{"compound": "a-InGaZnO4", "system": "O atom (bonded to 1 In, 1 Ga and 1 Zn; to 1 In, 1 Ga and 2 Zn without the defect; 3.54 Å from the defect) at interstitial H (charge -1; as a hydroxyl; nearest metals Ga at 2.3 Å, Ga at 2.4 Å, Ga at 2.7 Å, Zn at 2.7 Å and Zn at 2.7 Å)", "method": "LAK on r2SCAN geometries", "remark": "such values missed their lab check; a learned potential made the glass; the structure isn't a minimum in HSE06; it may ionize in a larger cell; metals trap two of the electrons, and in HSE06 such forms are almost never as stable as charge +1; includes a lasting rearrangement of the glass; the sign means little, as η is near 1", "electric quadrupole coupling constant C_Q of the O-17 nucleus [MHz]": 4.14}